Simulation summary

Task: estimate the PBE0-D3(BJ)//ωB97X-D3(BJ) result for the gas-phase dissociative ionization e⁻ + InBr3(NCMe) → InBr3 + MeCN⁺ + 2 e⁻ (NCMe: acetonitrile) (remark: not checked against measurements).
Answer: thermochemical threshold energy at 0 K 12.62 eV

Q: What does rev-vdW-DF2 give for EtOH adsorbed on bare θ-TaN(0001), ending in Ta (coverage 1.12 per nm², intact) (remark: the same calculation in r2SCAN+rVV10 missed its lab check; the surface is metastable, as it has a lower form; at best metastable, as a reacted form is lower in r2SCAN+rVV10)?
A: The adsorption energy (negative if bound) is -1.05 eV.

Q: What does transition-state theory on rev-vdW-DF2//r2SCAN+rVV10 give for the reaction [C4H9S]* + MoOF4 → F* + [C4H9S]MoOF3* at a full inhibitor layer of butanethiol (bound by BuSH → C4H9S* + ½ H2; 5.9 per nm²) on bare Mo(110) (1.54 nm² cell, gas at 10 Pa) (remark: not checked against measurements; from a constrained structure, not a true saddle; the adsorbed precursor is ionized, so this holds only at about one per cell; the top may be a constrained point on the way into the layer; with estimated vibrations)?
A: The log10 of the rate constant of the reaction from the adsorbed state in s⁻¹ (400 °C) is 0.9.

Task: estimate the transition-state theory on HSE06-D3(BJ)//r2SCAN+rVV10 result for the reaction O-H* + MoCp2H2 → O-MoH2(C5H5)* + CpH (MoCp2H2 = bis(cyclopentadienyl)dihydridomolybdenum) on hydroxylated m-ZrO2(-111) slab carrying 4.5 bridging OH per nm² (1.33 nm² cell, gas at 10 Pa) (remark: r2SCAN+rVV10 missed its lab check on sticking probabilities; includes a rearrangement of the surface).
Answer: log10 of the net rate per site in s⁻¹, ignoring competing reactions (150 °C) -5.0, log10 of the net rate per site in s⁻¹, ignoring competing reactions (250 °C) -3.9, log10 of the net rate per site in s⁻¹, ignoring competing reactions (350 °C) -3.4 and log10 of the net rate per site in s⁻¹, ignoring competing reactions (450 °C) -3.0

Q: What does rev-vdW-DF2 give for CH2N adsorbed on Ni(111) (remark: this method missed its lab check)?
A: The formation energy (against CH4(g), NH3(g) and H2(g)) is 1.09 eV.

Task: estimate the r2SCAN+rVV10 result for polar orthorhombic (Pca21) Hf0.5Zr0.5O2 with La on 6.25% of the cation sites and compensating vacancies on 1.56% of the O sites ((111) film at -1% biaxial strain, one quasi-random Hf15Zr15La2O63 cell) (remark: not checked against measurements).
Answer: lattice constant a 5.254 Å, lattice constant b 5.049 Å and lattice constant c 5.100 Å

Task: estimate the ωB97M-V//ωB97X-D3(BJ) result for the gas-phase dissociative ionization e⁻ + HiPr-amd → iPr-amd⁺ (rearranged) + H + 2 e⁻ (parent molecule: N,N'-diisopropylacetamidine).
Answer: thermochemical threshold energy at 0 K 9.58 eV

Q: What does RPBE//rev-vdW-DF2 give for atomic Cl adsorbed on Al/Ni-terminated NiAl(110) precovered with 7.5 AlCl per nm² (0.94 nm² cell) (remark: the same calculation in rev-vdW-DF2 missed its lab check on clean surfaces; the layer rearranges into a higher form than its reference, and a lower one may exist; an adsorbed state may be short-lived)?
A: The adsorption energy (negative if bound) is -1.40 eV and the change in adsorption energy from the clean surface (positive if weaker) is 1.37 eV.

Q: What does RPBE//rev-vdW-DF2 give for CH3N(C)CHCH(O)N(CH)CH3* → CH3N(C)CH(O)CHN(C)CH3* + H* on Co(0001)?
A: The activation barrier from the adsorbed reactant is 0.26 eV.

Q: What does DFT-r2SCAN give for a W-on-Ga substitution in monoclinic ordered Ga0.125Al0.875N (Cm, no. 8) (an ordered alloy)?
A: The Bader charge of the W atom (defect charge +3) is 2.56 e, the Bader charge of the W atom (defect charge +2) is 2.26 e, the Bader charge of the W atom (defect charge +1) is 1.94 e, the Bader charge of the W atom (defect charge -1) is 1.04 e and the Bader charge of the W atom (defect charge -2) is 0.65 e.

Task: estimate the PBE0-D3(BJ) result for the gas-phase reaction Ti(NMe2)(OMe)3 → TiH(OMe)3 + MeN=CH2 (remark: not checked against measurements).
Answer: reaction enthalpy at 298 K 197.0 kJ/mol and reaction entropy at 298 K and 1 bar 162 J/(mol K)

Q: What does r2SCAN + T-matrix and Boltzmann transport give for an As-on-O substitution in corundum (aluminium oxide) (charge -1, no free-carrier scattering, 1e20 defects/cm³) (remark: this method missed its lab check on dopants that give free carriers; the defect's scattering is probably a little low)?
A: The mean phonon-defect scattering rate (2 THz) is 3.5 ns⁻¹, the mean phonon-defect scattering rate (3 THz) is 55 ns⁻¹, the mean phonon-defect scattering rate (4 THz) is 150 ns⁻¹, the mean phonon-defect scattering rate (6 THz) is 330 ns⁻¹, the mean phonon-defect scattering rate (8 THz) is 230 ns⁻¹ and the mean phonon-defect scattering rate (12 THz) is 250 ns⁻¹.

Q: What does HSE06 on r2SCAN+rVV10 geometries give for rocksalt-structured AlN with 16.7% of its cation sites taken by Ca and 8.33% by Ta (stress-free, one quasi-random Al36Ca8Ta4N48 cell) (remark: not checked against measurements)?
A: The highest filled level relative to the wurtzite phase's (aligned at the anions) is -0.07 eV and the lowest empty level relative to the wurtzite phase's (aligned at the anions) is -0.40 eV.

Q: What does scalar-relativistic r2SCAN give for an isolated system of one neutral sodium atom and one neutral palladium atom (lowest electronic state found, head-on collision, by centre-of-mass energy) (remark: not checked against measurements)?
A: The distance of closest approach (at 1000 eV) is 0.498 Å and the distance of closest approach (at 3000 eV) is 0.3292 Å.

Task: estimate the DFT-HSE06 result for Pt in an interstitial position in 4H-silicon carbide (P63mc, no. 186) (in its lowest form at each charge) (remark: not checked against measurements).
Answer: lowest principal value of the elastic dipole (positive if it expands the crystal) (charge +2, Fermi level at the valence band top) 21.7 eV, middle principal value of the elastic dipole (positive if it expands the crystal) (charge +2, Fermi level at the valence band top) 33.8 eV and highest principal value of the elastic dipole (positive if it expands the crystal) (charge +2, Fermi level at the valence band top) 35.2 eV

Task: estimate the DFT-r2SCAN result for V_O with added S near the a-HfO2/a-In2O3 interface (0.6 Å into the amorphous In2O3 from interface 1) (remark: one site in one model; shallow levels aren't counted; the passivant doesn't stay bonded at the defect; includes a wider rearrangement of the stack).
Answer: stable charge with the Fermi level at the VBM of amorphous In2O3 4 e and stable charge with the Fermi level at the CBM of amorphous In2O3 0.00 e

Task: estimate the DFT-HSE06 result for an Ag-on-Sn substitution in α-stannous oxide.
Answer: distance from the Ag atom to its nearest neighbour, O (charge -1) 2.51 Å and displacement of the Ag atom from the lattice site (charge -1) 0.35 Å

Q: What does HSE06 on r2SCAN geometries give for a Zn atom (bonded to 4 O; to 3 O without the defect; 2.52 Å from the defect) at interstitial H (charge -1; as a hydroxyl; nearest metals Zn at 2.3 Å, Zn at 2.4 Å, Ga at 2.5 Å, Zn at 2.5 Å and Zn at 2.6 Å) in amorphous Ga-Zn mixed oxide with a molar Ga-to-Zn ratio of 1:5 (remark: such values missed their lab check; a learned potential made the glass; it may ionize in a larger cell; metals trap two of the electrons, and in HSE06 such forms are almost never as stable as charge +1; includes a lasting rearrangement of the glass; the sign means little, as η is near 1)?
A: The quadrupole coupling C_Q of ⁶⁷Zn is -29.4 MHz.

Q: What does DFT-r2SCAN give for a Ga atom (bonded to 4 O; 3.88 Å from the defect) at an O vacancy holding two H (charge 0; as two H on metals; the missing O was bonded to 3 In; nearest metals In at 2.1 Å, In at 2.1 Å, In at 2.1 Å, Ga at 3.2 Å and Zn at 3.7 Å) in amorphous In-Ga-Zn oxide (In:Ga:Zn = 1:2:1) (remark: such values missed their lab check; a learned potential made the glass)?
A: The quadrupole coupling C_Q of ⁷¹Ga is 15.7 MHz and the field-gradient asymmetry η is 0.85.

Task: estimate the transition-state theory on optB88-vdW//r2SCAN+rVV10 result for the reaction O-H* + MoF6 → O-MoF5* + HF at a full inhibitor layer of bis(dimethylamino)dimethylsilane (bound by SiMe2(NMe2)2 + H* → SiC4H12N* + C2H7N; 2.1 per nm²), less one molecule per cell, on a-SiO2 with a surface OH coverage of 4.1 per nm² (1.45 nm² cell, gas at 10 Pa) (remark: not checked against measurements; its electronic state is in doubt; one patch of a glass that a learned potential made; the reference layer relaxed to a lower form; the slab has a lower form; with estimated vibrations).
Answer: Arrhenius activation energy of the reaction from the adsorbed state (400 °C) 1.01 eV and log10 of the rate constant of the reaction from the adsorbed state in s⁻¹ (400 °C) 4.4

Q: What does PBE0-D3(BJ)//ωB97X-D3(BJ) give for the gas-phase dissociative electron attachment e⁻ + PtOBr2 → PtOBr⁻ + Br (remark: not checked against measurements; a ground state's spin is unsure)?
A: The thermochemical threshold energy at 0 K is -1.60 eV.

Q: What does a collision-limit estimate on CCSD(T)//PBE0-D3(BJ) give for the gas-phase reaction SO2Cl2 → SOCl2 + O (remark: not checked against measurements)?
A: The log10 of an upper bound on the high-pressure rate constant in s⁻¹ (200 °C) is -24.4, the log10 of an upper bound on the high-pressure rate constant in s⁻¹ (300 °C) is -17.0 and the log10 of an upper bound on the high-pressure rate constant in s⁻¹ (400 °C) is -11.7.

Task: estimate the HSE06 on r2SCAN geometries result for Zn interstitial at the Ga-core 30° Shockley partial dislocation in cubic gallium(III) arsenide (F-43m, no. 216) (Burgers vector 1/6⟨112⟩, line along ⟨110⟩, glide plane (111), core structure: glide set, with its core atoms paired along the line, one defect per 16.0 Å of line) (remark: the same calculation in r2SCAN missed its lab check in Si; the core shifts or is rebuilt, so it depends on the defects' spacing; includes the potential of a charged line, which depends on the cell).
Answer: binding energy to the dislocation (positive if they attract, charge +2) 1.36 eV

Q: What does PBEsol on r2SCAN+rVV10 geometries give for In/Ta co-substituted rutile TiO2 (1 In and 1 Ta per 8 f.u., each replacing one Ti) (lowest arrangement found, stress-free, space group P1, the ideal rutile cell's axes a ≤ b) (remark: not checked against measurements; functionals give different space groups)?
A: The mean Born effective charge of Ta along a is 7.14 e, the mean Born effective charge of Ta along b is 7.14 e, the mean Born effective charge of Ta along c is 8.55 e, the mean Born effective charge of O along a is -2.92 e, the mean Born effective charge of O along b is -2.92 e and the mean Born effective charge of O along c is -3.46 e.